Computed values

formula & space group & theory & result \\
\hline
Ruddlesden-Popper Ba$_4$S$_{10}$Zr$_3$ & I4/mmm & r²SCAN+rVV10 & bulk over shear modulus 1.93; longitudinal sound speed 5.26 km/s; transverse sound speed 2.92 km/s; mean sound speed 3.25 km/s; Debye temperature 326 K; minimum lattice thermal conductivity 0.70 W/(m K) \\
Ag$_6$Ga$_2$Zn$_3$ & P$\bar{1}$ & DFT (r2SCAN) & nearest neighbours (Zn–Ga) 2.53 Å; nearest neighbours (Ag–Ga) 2.69 Å \\
Cu15Al4Sn & P4/mmm & DFT (r2SCAN) & formation energy -0.1 eV per atom \\
MgNiO$_6$Pt$_2$ & Cmmm & r²SCAN+U shifted to the HSE06 gap & refractive index at long wavelengths 2.58; electronic permittivity 6.66; refractive index at 589 nm 2.76; birefringence at long wavelengths 0.126; birefringence at 589 nm 0.180; Abbe number 11 \\
C$_6$H$_6$CuN$_5$ & Pmmn & r²SCAN+rVV10 & hole mass (along a) 1.7 m_e; hole mass (along c) 8.6 m_e; hole mass (along b) 33 m_e \\
AgCa$_2$Ge$_4$Zn$_3$ & P$\bar{4}$m2 & DFT (r2SCAN) & mean interband ε2 from 800 to 2500 nm 27 \\
CoLa$_4$Pt$_3$ & Pmm2 & DFT (r2SCAN) & mean Bader basin volume (La) 22.4 Å³; mean Bader basin volume (Pt) 28.6 Å³; mean Bader basin volume (Co) 22.5 Å³ \\
AgInSn$_2$Sr & I$\bar{4}$m2 & DFT (r2SCAN) & reflectance (450 nm) 55 %; reflectance (550 nm) 60 %; reflectance (633 nm) 58 %; reflectance (650 nm) 56 % \\